Calculated properties

Crystal  Space group  Functional  Result  experimental value
MnS  P63mc  HSE06  calculated Eg (direct) 4.02 eV; mass density 3.25 g/cc  density = 3.248 g/cm³ (wurtzite)
SiTeS  Cc  HSE06  calculated Eg (direct) 2.84 eV  -
ScAlSe3  C2/m  r²SCAN+rVV10  calculated Eg (direct) 1.83 eV  -
Na2GeWN4  Pmn21  r²SCAN  calculated Eg (direct) 2.81 eV  -
Li3Zn2SbO6  C2/m  HSE06  calculated Eg (direct) 4.70 eV  -
α-BiB3O6  C2  HSE06  calculated Eg (direct) 5.88 eV  -
CdZn(SeCN)4  P21  r²SCAN  calculated Eg (direct) 3.65 eV  -
BiCuS2  Pnma  HSE06  calculated Eg (direct) 1.48 eV  band gap = 1.65 eV (approximate value)
LuInF6  R-3  HSE06  calculated Eg (direct) 8.16 eV  -
rock-salt MgSe  Fm-3m  HSE06  calculated Eg (direct) 3.55 eV; mass density 4.20 g/cc; energy above the convex hull of competing phases 16 meV per atom  density = 4.21 g/cm³ (rock salt); MgSe (zinc blende, F-43m): band gap = 4.05 eV (300 K)
Sr2NbO3N  Cmc21  r²SCAN  calculated Eg (direct) 1.58 eV  -
Ba3Au2Sc2O5  I4/mmm  r²SCAN  calculated Eg (direct) 2.39 eV  -
TlNbO4  P2/c  HSE06  calculated Eg (direct) 3.79 eV; mass density 7.87 g/cc; energy above the convex hull of competing phases -24 meV per atom  -
Ga2GeTe  I-42d  HSE06  calculated Eg (direct) 1.12 eV  -
AgIn2Te3I  P1  HSE06  calculated Eg (direct) 1.64 eV; calculated SOC-corrected band gap 1.42 eV  -
CdTi2O5  Cmcm  HSE06  calculated Eg (direct) 4.36 eV  -
AlVO4  Cmcm  HSE06  calculated Eg (direct) 4.75 eV  -
Cu2UO2Cl4  I4/m  HSE06  calculated Eg (direct) 2.47 eV  -
BiHfCl6  P-1  r²SCAN+rVV10  calculated Eg (direct) 2.11 eV  -
Ba3BiBr3  Pm-3m  HSE06  calculated Eg (direct) 1.48 eV  -
MgInGaS4  R3m  HSE06  calculated Eg (direct) 2.04 eV  -
Na3LuF6  R3  HSE06  calculated Eg (direct) 8.69 eV  -
LiAc2O2(PO4)  P2/c  HSE06  calculated Eg (direct) 6.17 eV  -
CNBr  Pmmn  HSE06  calculated Eg (direct) 6.44 eV  -
RbBa2LuS4  Cmmm  HSE06  calculated Eg (direct) 3.06 eV  -
Ga2O3  P21  HSE06  calculated Eg (direct) 4.06 eV  Ga2O3 (β, C2/m): smallest direct gap = 4.9 eV (ARPES)
LiMg3GaO5  Cm  HSE06  calculated Eg (direct) 5.89 eV; mass density 4.23 g/cc; energy above the convex hull of competing phases 40 meV per atom  -
SrHCl  P4/nmm  HSE06  calculated Eg (direct) 5.04 eV  -
MgBe2F6  C2  HSE06  calculated Eg (direct) 9.87 eV  -
MgBe2As2  P-3m1  r²SCAN  calculated Eg (direct) 2.89 eV  -
GaSeI  P3m1  HSE06  calculated Eg (direct) 0.87 eV  -
KBeAs  P63/mmc  HSE06  calculated Eg (direct) 1.77 eV  -